Simulation summary

DFT-PBEsol predicts that chalcopyrite AgGaS2 [I-42d] has a shear modulus of 22 GPa and a Young's modulus of 60 GPa. In the lab, AgGaS2 (I-42d) shows a shear modulus of 19 GPa and a Young's modulus of 52 GPa.
r²SCAN+rVV10 gives double perovskite Ba2MgUO6 a density of 7.20 g/cm³, an energy above competing phases of -36 meV/atom and a cohesive energy of 6.31 eV/atom.
GW (G0W0@r²SCAN) gives SrCaZn2As3 [#12] (start: r²SCAN) a theoretical band gap of 1.02 eV.
DFT (r2SCAN) gives Ti3W2MoB4 [Amm2] (remark: −1.47 eV on another face) an adsorption energy of H by r2SCAN of -1.26 eV.
DFT-PBEsol predicts that Sr7CuZr8(BO3)16 [P1] (remark: the magnetic order is undecided) has a largest atomic moment of 0.61 μB, a magnetisation of 0.01 T and a lead of parallel spins over the best other order of 0.0 meV per magnetic atom.
r²SCAN+rVV10 gives Rb2AgNbS4(001) surface [#70] an ionization potential of 4.90 eV.
HSE06+D3 predicts that wurtzite mercury telluride [#186] has a formation energy of -0.19 eV/atom. Experiment gives HgTe (F-43m) a formation enthalpy of -33.9 kJ/mol (298 K).
DD-r²SCANH with spin-orbit coupling predicts that orthorhombic ZnGeN2 [Pna21] has a theoretical band gap of 3.63 eV. As measured, it has a band gap of 3.2 eV.
r²SCAN+rVV10 gives CdSnBi2 [#122] a shear modulus of 14 GPa and a Young's modulus of 36 GPa.
DFT-PBEsol gives the (201) surface of Ti2WSi2 [P4/mbm] a surface energy of 2.49 J/m2.
r²SCANh predicts that ordered AgCd2AlTe0.125S3.875 [#8] has a formation energy of -0.88 eV/atom.
DFT (r2SCAN) gives Y3Au [#62] a volume of 29.1 Å³/atom.
DFT (r2SCAN) gives Ba2Zr3RuF20 [P1] (remark: the magnetic order is undecided) a largest atomic moment of 1.13 μB, a magnetisation of 0.06 T and a lead of parallel spins over the best other order of 0.0 meV per magnetic atom.
DFT (r2SCAN) predicts that the (210) surface of Hf4RuCu [F-43m] has a surface energy of 2.16 J/m2.
DFT (r2SCAN) gives Re (rhenium) [#229] a density of 20.84 g/cm³, a cohesive energy of 7.27 eV/atom and a states at Fermi level of 0.925 per eV per atom. In the lab, Re (P63/mmc) shows a cohesive energy of 187 kcal/mol, or 8.11 eV per atom (300 K, heat of atomization). In the lab, Re (hcp, P63/mmc) shows a density of 21.02 g/cm³ (293 K).
RPBE predicts that the (001) surface of SmMnSi [P4/nmm] has an adsorption energy of N by RPBE of -0.83 eV.